Calculated properties

## BiCrO3 (Cmcm)
PET-OMat, harmonic (on a structure that the potential relaxed and DFT didn't) results
lowest zone-center optical phonon frequency (MLIP, imaginary shown as negative): 55 cm⁻¹
ML-potential frequency of the top Gamma-point phonon excluding the LO shift: 615 cm⁻¹
lowest phonon frequency at cell-doubling wavevectors from a machine-learning potential (negative if imaginary): 25 cm⁻¹
most negative phonon frequency (MLIP, 0 if no imaginary modes): 0 cm⁻¹
upper limit of the phonon spectrum predicted by an ML potential: 638 cm⁻¹
⟨ωph⟩ (ML potential): 314 cm⁻¹

## Rb2GeBr6 (Fm-3m)
a learned potential, harmonic, on a structure that the potential relaxed and DFT didn't results
lowest zone-center optical phonon frequency (MLIP, imaginary shown as negative): 25 cm⁻¹
ML-potential frequency of the top Gamma-point phonon excluding the LO shift: 238 cm⁻¹
lowest phonon frequency at cell-doubling wavevectors from a machine-learning potential (negative if imaginary): 26 cm⁻¹
most negative phonon frequency (MLIP, 0 if no imaginary modes): 0 cm⁻¹
upper limit of the phonon spectrum predicted by an ML potential: 267 cm⁻¹
⟨ωph⟩ (ML potential): 106 cm⁻¹

## Tl8Co3Cl14 (C2)
a learned potential, harmonic, on a structure that the potential relaxed and DFT didn't results
lowest zone-center optical phonon frequency (MLIP, imaginary shown as negative): 15 cm⁻¹
ML-potential frequency of the top Gamma-point phonon excluding the LO shift: 334 cm⁻¹
lowest phonon frequency at cell-doubling wavevectors from a machine-learning potential (negative if imaginary): 8 cm⁻¹
most negative phonon frequency (MLIP, 0 if no imaginary modes): 0 cm⁻¹
upper limit of the phonon spectrum predicted by an ML potential: 334 cm⁻¹
⟨ωph⟩ (ML potential): 114 cm⁻¹

## Mg2B3H13 (C2)
a learned potential, harmonic, on a structure that the potential relaxed and DFT didn't results
lowest zone-center optical phonon frequency (MLIP, imaginary shown as negative): -21 cm⁻¹
ML-potential frequency of the top Gamma-point phonon excluding the LO shift: 2502 cm⁻¹
lowest phonon frequency at cell-doubling wavevectors from a machine-learning potential (negative if imaginary): -30 cm⁻¹
upper limit of the phonon spectrum predicted by an ML potential: 2504 cm⁻¹

## BaNb2O6 (P63/mcm)
a learned potential, harmonic, on a structure that the potential relaxed and DFT didn't results
lowest zone-center optical phonon frequency (MLIP, imaginary shown as negative): -110 cm⁻¹
ML-potential frequency of the top Gamma-point phonon excluding the LO shift: 764 cm⁻¹
lowest phonon frequency at cell-doubling wavevectors from a machine-learning potential (negative if imaginary): -109 cm⁻¹
most negative phonon frequency (MLIP, 0 if no imaginary modes): -110 cm⁻¹
upper limit of the phonon spectrum predicted by an ML potential: 795 cm⁻¹

## Cu3SbS3 (R-3)
a learned potential, harmonic, on a structure that the potential relaxed and DFT didn't results
lowest zone-center optical phonon frequency (MLIP, imaginary shown as negative): 41 cm⁻¹
ML-potential frequency of the top Gamma-point phonon excluding the LO shift: 355 cm⁻¹
lowest phonon frequency at cell-doubling wavevectors from a machine-learning potential (negative if imaginary): 10 cm⁻¹
most negative phonon frequency (MLIP, 0 if no imaginary modes): 0 cm⁻¹
upper limit of the phonon spectrum predicted by an ML potential: 363 cm⁻¹
⟨ωph⟩ (ML potential): 174 cm⁻¹

## Tl2Cd2Te3 (I-4m2)
PET-MAD, harmonic, on a structure that the potential relaxed and DFT didn't results
lowest zone-center optical phonon frequency (MLIP, imaginary shown as negative): 22 cm⁻¹
ML-potential frequency of the top Gamma-point phonon excluding the LO shift: 144 cm⁻¹
lowest phonon frequency at cell-doubling wavevectors from a machine-learning potential (negative if imaginary): -9 cm⁻¹
most negative phonon frequency (MLIP, 0 if no imaginary modes): -9 cm⁻¹
upper limit of the phonon spectrum predicted by an ML potential: 155 cm⁻¹

## Ba2RhTaSe6 (P-3m1)
a learned potential, harmonic, on a structure that the potential relaxed and DFT didn't results
lowest zone-center optical phonon frequency (MLIP, imaginary shown as negative): 24 cm⁻¹
ML-potential frequency of the top Gamma-point phonon excluding the LO shift: 248 cm⁻¹
lowest phonon frequency at cell-doubling wavevectors from a machine-learning potential (negative if imaginary): -26 cm⁻¹
most negative phonon frequency (MLIP, 0 if no imaginary modes): -26 cm⁻¹
upper limit of the phonon spectrum predicted by an ML potential: 255 cm⁻¹

## RbBaGdH6 (P-6)
PET-OMat, harmonic (on a structure that the potential relaxed and DFT didn't) results
lowest zone-center optical phonon frequency (MLIP, imaginary shown as negative): 43 cm⁻¹
ML-potential frequency of the top Gamma-point phonon excluding the LO shift: 1221 cm⁻¹
lowest phonon frequency at cell-doubling wavevectors from a machine-learning potential (negative if imaginary): 38 cm⁻¹
most negative phonon frequency (MLIP, 0 if no imaginary modes): 0 cm⁻¹
upper limit of the phonon spectrum predicted by an ML potential: 1223 cm⁻¹
⟨ωph⟩ (ML potential): 545 cm⁻¹

## CeCdF6 (P21/m)
PET-OMat, harmonic (on a structure that the potential relaxed and DFT didn't) results
lowest zone-center optical phonon frequency (MLIP, imaginary shown as negative): 66 cm⁻¹
ML-potential frequency of the top Gamma-point phonon excluding the LO shift: 497 cm⁻¹
lowest phonon frequency at cell-doubling wavevectors from a machine-learning potential (negative if imaginary): 42 cm⁻¹
most negative phonon frequency (MLIP, 0 if no imaginary modes): 0 cm⁻¹
upper limit of the phonon spectrum predicted by an ML potential: 512 cm⁻¹
⟨ωph⟩ (ML potential): 215 cm⁻¹

## BaSrSnO4 (I4mm)
a learned potential, harmonic, on a structure that the potential relaxed and DFT didn't results
lowest zone-center optical phonon frequency (MLIP, imaginary shown as negative): 91 cm⁻¹
ML-potential frequency of the top Gamma-point phonon excluding the LO shift: 684 cm⁻¹
lowest phonon frequency at cell-doubling wavevectors from a machine-learning potential (negative if imaginary): -40 cm⁻¹
most negative phonon frequency (MLIP, 0 if no imaginary modes): -40 cm⁻¹
upper limit of the phonon spectrum predicted by an ML potential: 786 cm⁻¹

## RbSrPaO4 (I4mm)
PET-MAD, harmonic (on a structure that the potential relaxed and DFT didn't) results
lowest zone-center optical phonon frequency (MLIP, imaginary shown as negative): -58 cm⁻¹
ML-potential frequency of the top Gamma-point phonon excluding the LO shift: 613 cm⁻¹
lowest phonon frequency at cell-doubling wavevectors from a machine-learning potential (negative if imaginary): -190 cm⁻¹
most negative phonon frequency (MLIP, 0 if no imaginary modes): -190 cm⁻¹
upper limit of the phonon spectrum predicted by an ML potential: 798 cm⁻¹

## KAlS2 (I-42d)
PET-MAD, harmonic, on a structure that the potential relaxed and DFT didn't results
lowest zone-center optical phonon frequency (MLIP, imaginary shown as negative): 73 cm⁻¹
ML-potential frequency of the top Gamma-point phonon excluding the LO shift: 460 cm⁻¹
lowest phonon frequency at cell-doubling wavevectors from a machine-learning potential (negative if imaginary): -40 cm⁻¹
most negative phonon frequency (MLIP, 0 if no imaginary modes): -40 cm⁻¹
upper limit of the phonon spectrum predicted by an ML potential: 529 cm⁻¹

## CsMgPdF5 (Imma)
a learned potential, harmonic, on a structure that the potential relaxed and DFT didn't results
lowest zone-center optical phonon frequency (MLIP, imaginary shown as negative): 22 cm⁻¹
ML-potential frequency of the top Gamma-point phonon excluding the LO shift: 590 cm⁻¹
lowest phonon frequency at cell-doubling wavevectors from a machine-learning potential (negative if imaginary): -10 cm⁻¹
most negative phonon frequency (MLIP, 0 if no imaginary modes): -28 cm⁻¹
upper limit of the phonon spectrum predicted by an ML potential: 625 cm⁻¹

## Sr3Ir2O9 (Cm)
PET-OMat, harmonic (on a structure that the potential relaxed and DFT didn't) results
lowest zone-center optical phonon frequency (MLIP, imaginary shown as negative): 56 cm⁻¹
ML-potential frequency of the top Gamma-point phonon excluding the LO shift: 733 cm⁻¹
lowest phonon frequency at cell-doubling wavevectors from a machine-learning potential (negative if imaginary): -26 cm⁻¹
most negative phonon frequency (MLIP, 0 if no imaginary modes): -26 cm⁻¹
upper limit of the phonon spectrum predicted by an ML potential: 736 cm⁻¹

## RbNi4O8 (C2/m), element: Ni
a learned potential, harmonic, on a structure that the potential relaxed and DFT didn't results
lowest zone-center optical phonon frequency (MLIP, imaginary shown as negative): 42 cm⁻¹
ML-potential frequency of the top Gamma-point phonon excluding the LO shift: 665 cm⁻¹
lowest phonon frequency at cell-doubling wavevectors from a machine-learning potential (negative if imaginary): 19 cm⁻¹
most negative phonon frequency (MLIP, 0 if no imaginary modes): 0 cm⁻¹
upper limit of the phonon spectrum predicted by an ML potential: 673 cm⁻¹
⟨ωph⟩ (ML potential): 416 cm⁻¹

## Ta3As2O10F (C2)
a learned potential, harmonic, on a structure that the potential relaxed and DFT didn't results
lowest zone-center optical phonon frequency (MLIP, imaginary shown as negative): 86 cm⁻¹
ML-potential frequency of the top Gamma-point phonon excluding the LO shift: 908 cm⁻¹
lowest phonon frequency at cell-doubling wavevectors from a machine-learning potential (negative if imaginary): 27 cm⁻¹
most negative phonon frequency (MLIP, 0 if no imaginary modes): 0 cm⁻¹
upper limit of the phonon spectrum predicted by an ML potential: 937 cm⁻¹
⟨ωph⟩ (ML potential): 383 cm⁻¹

## GaO (P21/m)
a learned potential, harmonic, on a structure that the potential relaxed and DFT didn't results
lowest zone-center optical phonon frequency (MLIP, imaginary shown as negative): 27 cm⁻¹
ML-potential frequency of the top Gamma-point phonon excluding the LO shift: 774 cm⁻¹
lowest phonon frequency at cell-doubling wavevectors from a machine-learning potential (negative if imaginary): 25 cm⁻¹
most negative phonon frequency (MLIP, 0 if no imaginary modes): 0 cm⁻¹
upper limit of the phonon spectrum predicted by an ML potential: 800 cm⁻¹
⟨ωph⟩ (ML potential): 335 cm⁻¹

## BaPoTeO6 (P-6c2)
PET-MAD, harmonic (on a structure that the potential relaxed and DFT didn't) results
lowest zone-center optical phonon frequency (MLIP, imaginary shown as negative): -80 cm⁻¹
ML-potential frequency of the top Gamma-point phonon excluding the LO shift: 665 cm⁻¹
lowest phonon frequency at cell-doubling wavevectors from a machine-learning potential (negative if imaginary): -64 cm⁻¹
most negative phonon frequency (MLIP, 0 if no imaginary modes): -80 cm⁻¹
upper limit of the phonon spectrum predicted by an ML potential: 666 cm⁻¹

## Na2HgSnS4 (I-42m)
a learned potential, harmonic, on a structure that the potential relaxed and DFT didn't results
lowest zone-center optical phonon frequency (MLIP, imaginary shown as negative): 42 cm⁻¹
ML-potential frequency of the top Gamma-point phonon excluding the LO shift: 364 cm⁻¹
lowest phonon frequency at cell-doubling wavevectors from a machine-learning potential (negative if imaginary): 14 cm⁻¹
most negative phonon frequency (MLIP, 0 if no imaginary modes): 0 cm⁻¹
upper limit of the phonon spectrum predicted by an ML potential: 383 cm⁻¹
⟨ωph⟩ (ML potential): 186 cm⁻¹

## Cr(SO4)F (C2/c)
a learned potential, harmonic, on a structure that the potential relaxed and DFT didn't results
lowest zone-center optical phonon frequency (MLIP, imaginary shown as negative): 100 cm⁻¹
ML-potential frequency of the top Gamma-point phonon excluding the LO shift: 1225 cm⁻¹
lowest phonon frequency at cell-doubling wavevectors from a machine-learning potential (negative if imaginary): 73 cm⁻¹
most negative phonon frequency (MLIP, 0 if no imaginary modes): 0 cm⁻¹
upper limit of the phonon spectrum predicted by an ML potential: 1277 cm⁻¹
⟨ωph⟩ (ML potential): 510 cm⁻¹

## Na2Mn3F12 (R-3)
PET-OMat, harmonic, on a structure that the potential relaxed and DFT didn't results
lowest zone-center optical phonon frequency (MLIP, imaginary shown as negative): 81 cm⁻¹
ML-potential frequency of the top Gamma-point phonon excluding the LO shift: 636 cm⁻¹
lowest phonon frequency at cell-doubling wavevectors from a machine-learning potential (negative if imaginary): 53 cm⁻¹
most negative phonon frequency (MLIP, 0 if no imaginary modes): 0 cm⁻¹
upper limit of the phonon spectrum predicted by an ML potential: 636 cm⁻¹
⟨ωph⟩ (ML potential): 279 cm⁻¹

## KBe4AsSe3 (Amm2)
PET-OMat, harmonic (on a structure that the potential relaxed and DFT didn't) results
lowest zone-center optical phonon frequency (MLIP, imaginary shown as negative): 62 cm⁻¹
ML-potential frequency of the top Gamma-point phonon excluding the LO shift: 599 cm⁻¹
lowest phonon frequency at cell-doubling wavevectors from a machine-learning potential (negative if imaginary): 19 cm⁻¹
most negative phonon frequency (MLIP, 0 if no imaginary modes): 0 cm⁻¹
upper limit of the phonon spectrum predicted by an ML potential: 602 cm⁻¹
⟨ωph⟩ (ML potential): 266 cm⁻¹

## Ba2PbCl6 (P-62m)
PET-MAD, harmonic (on a structure that the potential relaxed and DFT didn't) results
lowest zone-center optical phonon frequency (MLIP, imaginary shown as negative): 33 cm⁻¹
ML-potential frequency of the top Gamma-point phonon excluding the LO shift: 231 cm⁻¹
lowest phonon frequency at cell-doubling wavevectors from a machine-learning potential (negative if imaginary): 23 cm⁻¹
most negative phonon frequency (MLIP, 0 if no imaginary modes): 0 cm⁻¹
upper limit of the phonon spectrum predicted by an ML potential: 241 cm⁻¹
⟨ωph⟩ (ML potential): 118 cm⁻¹